First-principles data

## Ag2BeSiTe4 (I-4)
HSE06+SOC results
undoped conductivity over relaxation time (900 K): 0.00040 ×10¹⁸ per Ω m s

## PS3F (Pc, no. 7)
r2SCAN+rVV10 and r2SCAN results
remark: signs depend on the cell's orientation
piezoelectric stress coefficient (e11): -0.18 C/m²
piezoelectric stress coefficient (e12): -0.09 C/m²
piezoelectric stress coefficient (e13): 0.02 C/m²
piezoelectric stress coefficient (e15): -0.04 C/m²
piezoelectric stress coefficient (e24): -0.05 C/m²
piezoelectric stress coefficient (e26): -0.02 C/m²

## Ba2ZnReO6 (Fm-3m, no. 225)
r2SCAN meta-GGA results
remark: has imaginary modes; may be too low, without LO-TO splitting
highest phonon frequency: 790 cm-1

## MgHg2Te3 (Cmc21, no. 36), p-type carriers
r2SCAN+SOC results
remark: The undoped crystal's own electrons and holes change the coefficient by 10 μV/K or more up to 10¹⁸ per cm³ at 600 K and up to 10¹⁹ at 900 K, and the second set's often at heavier doping and lower temperature too. Those values, of which some even have their sign reversed, hang on the gap, and on giving electrons and holes the same relaxation time. r2SCAN usually makes a gap too narrow. HSE06 gives these bands a gap of 0.83 eV
Seebeck coefficient at 300 K (doping 1e+18 per cm³): 441 μV/K
Seebeck coefficient at 300 K (doping 1e+19 per cm³): 258 μV/K
Seebeck coefficient at 300 K (doping 1e+20 per cm³): 116 μV/K
Seebeck coefficient at 300 K (doping 1e+21 per cm³): 30 μV/K

## orthorhombic MgGeN2 (Pna21, no. 33)
r2SCAN meta-GGA results
rms displacement along one axis at 0 K (Mg): 0.049 Å
rms displacement along one axis at 0 K (Ge): 0.033 Å
rms displacement along one axis at 0 K (N): 0.050 Å

## wurtzite CoO
r2SCAN+U and HSE06 results
remark: signs depend on the cell's orientation
piezoelectric stress coefficient (e15): -0.27 C/m²
piezoelectric stress coefficient (e31): -0.35 C/m²
piezoelectric stress coefficient (e33): 0.77 C/m²

## Rb2NiO2 (I4/mmm, no. 139)
r2SCAN+U results
rms displacement at 298 K (Rb, c): 0.140 Å
rms displacement at 298 K (Rb, perpendicular to c): 0.139 Å
rms displacement at 298 K (Ni, c): 0.124 Å
rms displacement at 298 K (Ni, perpendicular to c): 0.130 Å
rms displacement at 298 K (O, c): 0.127 Å
rms displacement at 298 K (O, perpendicular to c): 0.158 Å

## BaSrSn (Pnma)
r2SCAN meta-GGA results
highest polar longitudinal frequency: 130 cm-1